Simulation summary

Rh3Ir (No. 194) by TM → DOS near EF (about ±0.4 eV) 1.540 states/eV per atom
Ca4AgAuO6 (No. 12), 2 + 2 superlattice by SevenNet-l3i5 (machine-learned potential) → volume 14.3 Å³ per atom